Computed values

* TaPdNiTe$_3$ (space group #11), nanosheet, layer count 1: PET-OMat-S (machine-learned potential) (remark: doubtful: it includes the strain energy of another functional's geometry) E$_f$ -0.4 eV atom⁻¹
* AlSiP$_3$ (space group #62): DFT (r2SCAN) E$_f$ -0.4 eV atom⁻¹
* ordered GeS$_{0.5}$Se$_{0.5}$ (space group #31): MS2 (remark: doubtful: it includes the strain energy of another functional's geometry) E$_f$ -0.2 eV atom⁻¹
* BaIn4Bi2 (space group P42/mnm): DFT (r2SCAN) E$_f$ -0.3 eV atom⁻¹
* InGa3TeSe2S (space group Pm): r2SCAN+D3(BJ) E$_f$ -0.6 eV atom⁻¹
* CsBeBr$_3$ (space group #36): MACE-MPA-0 (machine-learned potential) E$_f$ -1.5 eV atom⁻¹
* Hf6SnC (space group R-3): PET-OMAD-S (machine-learned potential) E$_f$ -0.4 eV atom⁻¹
* LuHCl (space group #166), nanosheet, layer count 1: HSE06+D3(BJ) (remark: doubtful: it includes the strain energy of another functional's geometry) E$_f$ -1.5 eV atom⁻¹
* Rh$_2$Pt$_4$In$_5$Sn$_3$ (space group #6): DFT (PBEsol) E$_f$ -0.4 eV atom⁻¹
* ZrSiP$_2$ (space group #6): DFT (r2SCAN) E$_f$ -0.8 eV atom⁻¹
* MnIr$_2$Al$_3$ (space group #123): DFT (r2SCAN) E$_f$ -0.8 eV atom⁻¹
* Cu2Al2SeTe3 (space group C2): LAK (remark: doubtful: it includes the strain energy of another functional's geometry) E$_f$ -0.5 eV atom⁻¹
* GdNbO4 (space group P2/c): hybrid DFT (HSE06) (remark: doubtful: it includes the strain energy of another functional's geometry) E$_f$ -3.2 eV atom⁻¹
* V8Pt (space group I4/mmm): hybrid DFT (HSE06) (remark: doubtful: it includes the strain energy of another functional's geometry) E$_f$ -0.3 eV atom⁻¹
* InGa$_2$Te$_3$ (space group #8): r2SCAN+D3(BJ) E$_f$ -0.4 eV atom⁻¹
* W$_2$TiVO$_8$ (space group #44): DFT (PBEsol) E$_f$ -2.4 eV atom⁻¹
* RhAuGa$_3$ (space group #12): DFT (PBEsol) E$_f$ -0.3 eV atom⁻¹
* Co$_5$Ge$_3$ (space group #193): PET-OMat-S (machine-learned potential) E$_f$ -0.1 eV atom⁻¹
* Nb$_2$O$_5$ (space group #55): DFT (PBEsol) E$_f$ -2.7 eV atom⁻¹; vs measured: Nb2O5 (phase not stated): formation enthalpy -1940 kJ/mol (298 K)
* Y$_2$Pt$_2$Bi (space group #127): BEEF-vdW (remark: doubtful: it includes the strain energy of another functional's geometry) E$_f$ -1.1 eV atom⁻¹
* HfIrSn (space group #216): r2SCAN+SOC (remark: doubtful: it includes the strain energy of another functional's geometry) E$_f$ -0.8 eV atom⁻¹
* Ca$_2$PbI$_6$ (space group #162): DFT (LDA) (remark: doubtful: it includes the strain energy of another functional's geometry) E$_f$ -1.6 eV atom⁻¹
* ordered In$_{0.5}$Ga$_{1.5}$Te$_5$ (space group #8): DFT (LDA) (remark: doubtful: it includes the strain energy of another functional's geometry) E$_f$ -0.2 eV atom⁻¹
* Sr$_2$Cu$_3$O$_5$ (space group #65): r2SCAN-L (remark: doubtful: it includes the strain energy of another functional's geometry) E$_f$ -1.7 eV atom⁻¹